First-principles data

When CH3CH(CH2)CH3/θ-CuAl2(101) (Al/Cu-terminated) (slab cell with a surface area of 1.41 nm²) is calculated with RPBE//rev-vdW-DF2 (remark: not checked against measurements; the surface itself rearranges; at best metastable in rev-vdW-DF2; may be far too high, as forms that rebuild the surface were set aside), the average formation energy per adsorbed species at 6.4 per square nanometre, relative to CH4 and H2 in the gas phase is 4.84 eV.